Calculated properties

Within RPBE + transition-state theory with r2SCAN vibrations, Al₃Pt₂ [#164] (0.2 at.% Pt-rich) (remark: the same calculation in r2SCAN missed its lab check on diffusion in compounds; a lower path may exist) is found to have a Arrhenius activation energy at 300 °C of the net-transport (not tracer) diffusivity of Al (in the basal plane) of 1.64 eV, a log10 of the net-transport (not tracer) diffusivity of Al in cm²/s at 100 °C (in the basal plane) of -25.3, a log10 of the net-transport (not tracer) diffusivity of Al in cm²/s at 300 °C (in the basal plane) of -17.6 and a log10 of the net-transport (not tracer) diffusivity of Al in cm²/s at 400 °C (in the basal plane) of -15.4.
WAl₅ [#182] (ideal stoichiometry) was studied in PBEsol + transition-state theory with r2SCAN vibrations (remark: the same calculation in r2SCAN missed its lab check on diffusion in compounds; a lower path may exist), where its Arrhenius activation energy at 300 °C of the net-transport (not tracer) diffusivity of Al (in the basal plane) equals 2.00 eV, its log10 of the net-transport (not tracer) diffusivity of Al in cm²/s at 100 °C (in the basal plane) equals -28.4, its log10 of the net-transport (not tracer) diffusivity of Al in cm²/s at 300 °C (in the basal plane) equals -19.0 and its log10 of the net-transport (not tracer) diffusivity of Al in cm²/s at 400 °C (in the basal plane) equals -16.3.